Simulation summary

Ni2Si [Pnma]; PBE (remark: doubtful: it includes the strain energy of another functional's geometry); formation energy per atom: -0.5 eV/atom [experiment: formation enthalpy = -33.6 kcal/mol, or -0.486 eV/atom (298 K)]
tetragonal Na2AgInP2 [P-4m2]; PW91; formation energy per atom: -0.3 eV/atom
monoclinic YAlSi2O7 [C2/m]; WC (remark: doubtful: it includes the strain energy of another functional's geometry); formation energy per atom: -3.1 eV/atom
Mn2Zn2Ta2O9 [P-3c1]; PBE+U; formation energy per atom: -2.6 eV/atom
PbCd2SSe2 [P-3m1]; PET-OMAD-S (machine-learned potential); formation energy per atom: -0.5 eV/atom
trigonal InBNSb [P3m1]; PET-OMat-S (machine-learned potential) (remark: doubtful: it includes the strain energy of another functional's geometry); formation energy per atom: 0.6 eV/atom
CsLiTa2O6 [R3m]; PBE (remark: doubtful: it includes the strain energy of another functional's geometry); formation energy per atom: -2.4 eV/atom
hexagonal SiS2 [P6_3/mmc]; PBE+D3(BJ); formation energy per atom: -0.3 eV/atom [experiment: SiS2 (Ibam): formation enthalpy = -250.6 kJ/mol (298 K)]
monoclinic ordered Ta0.5Nb0.5N [Cm]; PW91 (remark: doubtful: it includes the strain energy of another functional's geometry); formation energy per atom: -1.2 eV/atom
monoclinic Ga2Al5 [C2/m]; LDA; formation energy per atom: 0.0 eV/atom
YScN2 [C2/m]; PBEsol; formation energy per atom: -1.9 eV/atom
tetragonal Cu2ZnTiS4 [I-42m]; PBEsol; formation energy per atom: -0.8 eV/atom
trigonal Sn2CGe [P3m1]; PBE+D3(BJ) (remark: doubtful: it includes the strain energy of another functional's geometry); formation energy per atom: 0.6 eV/atom
cubic TiS [F-43m]; PBE; formation energy per atom: -1.0 eV/atom [experiment: TiS (P63/mmc): formation enthalpy = -65 kcal/mol, or -1.41 eV/atom (298 K)]
cubic AuAg [Pm-3m]; LDA; formation energy per atom: 0.0 eV/atom [experiment: Ag0.5Au0.5 (alloy, Fm-3m): formation enthalpy = -0.95 kcal/mol (solid solution)]
tetragonal Sr2BiNbO6 [P4/mmm]; MS2 (remark: doubtful: it includes the strain energy of another functional's geometry); formation energy per atom: -2.4 eV/atom
orthorhombic La2MnZn4Pb [Cmcm]; PBE; formation energy per atom: -0.3 eV/atom
monoclinic PtPd3SiGe3 [Pm]; PBE; formation energy per atom: -0.5 eV/atom
hexagonal WSTe [P-6m2]; PBE (remark: doubtful: it includes the strain energy of another functional's geometry); formation energy per atom: -0.3 eV/atom
spinel MnGa2O4; r2SCAN (remark: doubtful: it includes the strain energy of another functional's geometry); formation energy per atom: -2.1 eV/atom
hexagonal TiReSe4 [P-6m2]; PBE+D3(BJ); formation energy per atom: -0.6 eV/atom
cubic ScGaO3 [Pm-3m]; MACE-MPA-0 (machine-learned potential); formation energy per atom: -1.7 eV/atom
monoclinic ordered YAl0.5Ga0.5N2 [Pm]; SevenNet-l3i5 (machine-learned potential); formation energy per atom: -1.1 eV/atom
trigonal SnSi2Ge3 [P3m1]; PET-OMat-S (machine-learned potential); formation energy per atom: 0.1 eV/atom